DFT results

Compound	Symmetry	Theory	Superconducting temperature by anisotropic Eliashberg theory in r2SCAN, with any correction for spin-orbit coupling [K]
zirconium ruthenium boride (ZrRu3B)	Pm-3m	anisotropic Eliashberg theory in r2SCAN	0.0